DFT results

Crystal; Case; Method; Remark; O K-edge XANES peak height (absolute cross section, peak 1 of 4) [Mb]; O K-edge XAS peak cross-section (peak 2 of 4) [Mb]; Oxygen K-edge X-ray absorption cross section at peak 3 of 4 [Mb]; Oxygen K-edge X-ray absorption cross section at peak 4 of 4 [Mb]
amorphous mixed oxide of indium, gallium and zinc in the atomic proportions 1:1:2; O atom (neighbours Zn at 1.92 Å (which has 5 O), Zn at 1.98 Å (5 O), Zn at 2.01 Å (4 O), In at 2.19 Å (5 O)), defect-free, melt-quenched sample 3, broadened by 1 eV, energy scale aligned to the experimental peak of ZnO; r²SCAN with a full core hole; "not checked against measurements; a learned potential made the glass"; 0.87; 0.87; 0.83; 0.65